Computed values

HfCl3 (P63/mcm) was studied in r²SCAN+rVV10, where its density of states at the Fermi level equals 0.10 per eV per atom.

KNpSn2Cl8 (P-1) was studied in r²SCAN+rVV10 shifted to the HSE06 gap, where its long-wavelength refractive index equals 1.85, its electronic dielectric constant equals 3.42, its refractive index at 589 nm equals 1.90, its birefringence in the long-wavelength limit equals 0.051, its refractive-index anisotropy at 589 nm equals 0.057 and its νd equals 25.

Within DFT (r2SCAN), Ti4C3N (R-3m) is found to have an ε2 at 0.5 eV excluding the intraband (Drude) term of 43, an ε2 at 0.75 eV excluding the intraband (Drude) term of 26, an ε2 at 1 eV excluding the intraband (Drude) term of 15, an ε2 at 1.25 eV excluding the intraband (Drude) term of 10, an ε2 at 1.5 eV excluding the intraband (Drude) term of 8.9 and an ε2 at 2 eV excluding the intraband (Drude) term of 9.7.

Within DFT (r2SCAN), CuRu2La3 (P4/mmm) is found to have a mean atoms-in-molecules (AIM) basin volume for La of 21.7 Å^3, a mean atoms-in-molecules (AIM) basin volume for Ru of 24.9 Å^3 and a mean atoms-in-molecules (AIM) basin volume for Cu of 23.3 Å^3.

Bi3Pd12Te (P4/mmm) was studied in DFT (r2SCAN), where its shortest Pd–Bi bond length equals 2.84 Å, its dNN(Pd–Pd) equals 2.86 Å and its shortest Pd–Te bond length equals 2.88 Å.

Within DFT (r2SCAN), Hf3VFe8 (R3m) is found to have a modulus of the Hf atomic spin moment with SO coupling of 0.49 Bohr magnetons, a modulus of the V atomic spin moment with SO coupling of 2.28 Bohr magnetons, a modulus of the Fe atomic spin moment with SO coupling of 2.46 Bohr magnetons and a net spin moment μS from a spin-orbit calculation of 13.60 μB per formula unit.

SnLa6As2Se3 (C2/m) was studied in r²SCAN+rVV10, where its absorptive part ε2 of the interband dielectric function averaged from 800 to 2500 nm equals 4.6.

Na3UTi2S6 (C2/m) was studied in DFT (r2SCAN), where its heat of formation equals -1.65 eV atom⁻¹.

La2Pd3AuSn2 (P3m1) was studied in DFT (r2SCAN), where its ε2 at 0.5 eV excluding the intraband (Drude) term equals 74, its ε2 at 0.75 eV excluding the intraband (Drude) term equals 40, its ε2 at 1 eV excluding the intraband (Drude) term equals 21, its ε2 at 1.25 eV excluding the intraband (Drude) term equals 11, its ε2 at 1.5 eV excluding the intraband (Drude) term equals 7.9 and its ε2 at 2 eV excluding the intraband (Drude) term equals 8.6.

Within DFT (r2SCAN), Cu3Pd4V2 (C2/m) is found to have a vanadium 3d occupation number per atom of 3.8, an occupied V 3d band centre relative to EF of -1.89 eV, a palladium 4d occupation number per atom of 9.3, an occupied Pd 4d band centre relative to EF of -3.49 eV, a copper 3d occupation number per atom of 9.7 and an occupied Cu 3d band centre relative to EF of -2.84 eV.

Zn2YbP2 (P-3m1) was studied in DFT (r2SCAN), where its occupied P 3p band centre relative to EF equals -4.00 eV.

Within r²SCAN+rVV10 shifted to the HSE06 gap, InGaTe3 (P21/c) is found to have a long-wavelength refractive index of 3.11, an electronic dielectric constant of 9.65, a refractive index at 589 nm of 3.76, a birefringence in the long-wavelength limit of 0.184, a refractive-index anisotropy at 589 nm of 0.302 and a threshold energy for direct absorption of 1 per micrometer of 1.67 eV.

Cu4P (I-42m) was studied in DFT (r2SCAN), where its wavelength of the reflectance dip equals 700 nm and its reflectivity at the dip wavelength equals 49 %.

Ca8P5Br (I-4) was studied in DFT (r2SCAN), where its splitting of the top two valence bands equals 0.00 eV.

Within DFT (r2SCAN), Co3V4Zr2C3 (C2/c) is found to have an ωp of 1.43 eV, a vF,rms of 1.51 ×10⁵ m/s, an interconnect figure of merit ρλ of 38.4 ×10⁻¹⁶ Ω m², a lowest Drude plasma frequency of 1.13 eV, a largest principal value of ωp of 1.68 eV and a ρλ along the most favorable axis of 28.5 ×10⁻¹⁶ Ω m².

Within DFT (r2SCAN), Al2Mg15La2 (R-3m) is found to have an absorption cross section per unit volume of a small sphere in water from 400 to 700 nm of 11 μm²/μm³ and an absorption cross section per unit volume of a small sphere in water from 700 to 1350 nm of 2.5 μm²/μm³.

RhRuNi2 (Cm) was studied in DFT (r2SCAN), where its Ru-site Vzz equals 1.87 ×10²¹ V/m², its ηQ(Ru) equals 0.13, its Ru quadrupolar coupling magnitude equals 20.8 MHz, its highest pure quadrupole resonance frequency of ruthenium equals 6.23 MHz, its Rh-site Vzz equals 3.10 ×10²¹ V/m² and its ηQ(Rh) equals 0.66.

Tl5Se2I (I4/mcm) was studied in r²SCAN+rVV10 shifted to the HSE06 gap, where its ordinary index no at 589 nm (E ⊥ c) equals 4.47 and its index of refraction along c at a wavelength of 589 nm equals 3.86.

Na3MoO4F (Pnma) was studied in DFT (r2SCAN), where its electron effective mass m* equals 7.40 m_e.

C6H4Cl2CoN2 (Pnma) was studied in r²SCAN+rVV10 shifted to the HSE06 gap, where its long-wavelength refractive index equals 1.72, its electronic dielectric constant equals 2.96, its refractive index at 589 nm equals 1.75, its birefringence in the long-wavelength limit equals 0.284, its refractive-index anisotropy at 589 nm equals 0.302 and its νd equals 33.

CrLiNa2H6 (Fm-3m) was studied in DFT (r2SCAN), where its total magnetic moment per atom equals 0.00 Bohr magnetons per atom.

ZnAg2SiS4 (Pmn2_1) was studied in DFT (r2SCAN), where its r²SCAN bandgap excluding SOC equals 1.85 eV. In the lab, ZnAg2SiS4 (Pc) shows an optical gap of 3.28 eV.

Within DFT (r2SCAN), Sc2Ti4Al3N3 (C2/c) is found to have an elastic stiffness C46 of 1.1 GPa.

AgYCa2S4 (P2/m) was studied in DFT (r2SCAN), where its Ag-site Vzz equals 2.61 ×10²¹ V/m², its ηQ(Ag) equals 0.16, its Y-site Vzz equals -3.53 ×10²¹ V/m² and its ηQ(Y) equals 0.33.